- HfAg9 intermetallic (C2/m): DFT-r2SCAN free-carrier plasma frequency 4.52 eV, root-mean-square Fermi velocity 6.11 ×10⁵ m/s, product of electrical resistivity ρ and carrier mean free path λ 16.0 ×10⁻¹⁶ Ω m², ω_p,min 3.95 eV, Drude plasma energy (maximum over directions) 4.87 eV, ρ_0λ along the best axis 14.4 ×10⁻¹⁶ Ω m²